Simulation summary

At the DFT (PBEsol) level, substitutional Ni (Ta site) at the mixed-character 1/2⟨111⟩ dislocation with 71° between line and Burgers vector in Ta (Im-3m) (b = 1/2⟨111⟩, line direction ⟨111⟩, slip plane (110), defect spacing of 8.5 Å along the line) shows a nearest-neighbor distance of Ni in the bulk of 2.79 Å and a Lowdin charge of Ni, bulk of 0.50 e.